Simulation summary

| Crystal | System | Method | Remark | ¹¹⁵In C_Q [MHz] | Quadrupolar asymmetry parameter η_Q |
|---|---|---|---|---|---|
| a-InGaZnO4 at a low density of 4.75 g/cm³ | In atom (bonded to 5 O; 3.41 Å from the defect) at an O vacancy (charge +2; the missing O was bonded to 2 In and 1 Ga; nearest metals Ga at 1.7 Å, In at 2.5 Å, In at 2.7 Å, Zn at 3.1 Å and In at 3.4 Å) | r²SCAN | such values missed their lab check, which had only other elements; a learned potential made the glass | -176 | 0.72 |